Computed values

Gd2NBr2 [P-3m1] by r2SCAN+rVV10 → nearest neighbours (Gd–N) 2.50 Å, nearest neighbours (Gd–Br) 2.90 Å
SrAuAl2 [Cmcm] by r²SCAN → nearest neighbours (Au–Al) 2.60 Å, nearest neighbours (Sr–Au) 3.20 Å
Ni5GeP [P4/mmm] by r²SCAN → nearest neighbours (Ni–P) 2.22 Å, nearest neighbours (Ni–Ge) 2.51 Å, nearest neighbours (Ni–Ni) 2.51 Å
Cs2NiICl6 [I4/mmm] by r2SCAN+U+rVV10 → nearest neighbours (Ni–Cl) 2.26 Å, nearest neighbours (I–Cl) 2.51 Å, nearest neighbours (Cs–Cl) 3.78 Å
LaMg4Ga3 [P4/mmm] by r²SCAN → nearest neighbours (Ga–Ga) 2.41 Å, nearest neighbours (Mg–Ga) 2.75 Å, nearest neighbours (La–Ga) 3.41 Å
K2HgNpCl6 [R3] by r2SCAN+rVV10 → nearest neighbours (Np–Cl) 2.61 Å, nearest neighbours (K–Cl) 3.08 Å, nearest neighbours (Hg–Cl) 3.54 Å
Cs2TaBr5Cl [I4mm] by r2SCAN+rVV10 → nearest neighbours (Ta–Cl) 2.37 Å, nearest neighbours (Ta–Br) 2.54 Å, nearest neighbours (Cs–Br) 3.73 Å
NiRhGa2 [P4/mmm] by r²SCAN → nearest neighbours (Ni–Ga) 2.51 Å, nearest neighbours (Rh–Ga) 2.60 Å
KSrCu2Cl6 [P-1] by r2SCAN+U+rVV10 → nearest neighbours (Cu–Cl) 2.19 Å, nearest neighbours (Sr–Cl) 2.87 Å, nearest neighbours (K–Cl) 3.05 Å
BaLaNi2Sb2 [P-3m1] by r2SCAN+rVV10 → nearest neighbours (Ni–Sb) 2.53 Å, nearest neighbours (La–Ni) 3.24 Å, nearest neighbours (Ba–Sb) 3.52 Å
MgPd6Cu2 [P4_2/mnm] by r²SCAN → nearest neighbours (Mg–Pd) 2.64 Å, nearest neighbours (Pd–Cu) 2.66 Å
La2CuSbS5 [Cmc2_1] by r²SCAN → nearest neighbours (Cu–S) 2.28 Å, nearest neighbours (Sb–S) 2.58 Å, nearest neighbours (La–S) 2.92 Å
Y2ScGa2 [C2/m] by r²SCAN → nearest neighbours (Ga–Ga) 2.60 Å, nearest neighbours (Sc–Ga) 2.73 Å, nearest neighbours (Y–Ga) 3.05 Å
(NH4)2MnCl6 [I4/m] by r2SCAN+U+rVV10 → nearest neighbours (N–H) 1.03 Å, nearest neighbours (Mn–Cl) 2.28 Å
AcAsO4 [P21/c] by r²SCAN → nearest neighbours (As–O) 1.68 Å, nearest neighbours (Ac–O) 2.57 Å
Ba4In3 [C2/c] by r²SCAN → nearest neighbours (In–In) 3.08 Å, nearest neighbours (Ba–Ba) 3.54 Å, nearest neighbours (Ba–In) 3.60 Å